Computed values

We ran r2SCAN + T-matrix and Boltzmann transport on In-site P (P_In) in indium gallium zinc oxide (ZnInGaO4) (R3m) (ordered host, 1×10²⁰ defects per cm³ in charge state +2, excluding free-carrier scattering) (remark: this method missed its lab check on dopants that give free carriers; the defect's scattering is probably a little low; the real, disordered material conducts heat much less well) and found that its avg. phonon-defect relaxation rate 1/τ_def (f = 0.5 THz) is 0.030 ns⁻¹, its avg. phonon-defect relaxation rate 1/τ_def (f = 1 THz) is 0.49 ns⁻¹, its avg. phonon-defect relaxation rate 1/τ_def (f = 1.5 THz) is 2.7 ns⁻¹, its avg. phonon-defect relaxation rate 1/τ_def (f = 2 THz) is 9.2 ns⁻¹, its avg. phonon-defect relaxation rate 1/τ_def (f = 3 THz) is 83 ns⁻¹ and its avg. phonon-defect relaxation rate 1/τ_def (f = 4 THz) is 99 ns⁻¹.